Q: What does MACE-MPA-0 (machine-learned potential) give for CsGaOSe in Pmm2 (at 1.5 GPa)?
A: The mean atomic volume is 25.3 Å^3/atom.

Task: estimate the PBE result for Ni2In-type dicobalt germanide.
Answer: mean atomic volume 11.6 Å^3/atom